{"formula": "RbCaVI6", "sg": "P312", "xc": "DFT (PBEsol)", "formation energy from the elements [eV/atom]": -1.23}
{"formula": "HfZr2S5Te", "sg": "P1", "xc": "PET-OMat-S+D3(BJ) (machine-learned potential)", "formation energy from the elements [eV/atom]": -1.53}
{"formula": "Ru2CoAg", "sg": "P3m1", "xc": "DFT (PBEsol)", "formation energy from the elements [eV/atom]": 0.25}
{"formula": "ordered PdSe0.875S0.125", "sg": "P1", "xc": "PET-MAD-S 1.6 (machine-learned potential)", "formation energy from the elements [eV/atom]": -0.40}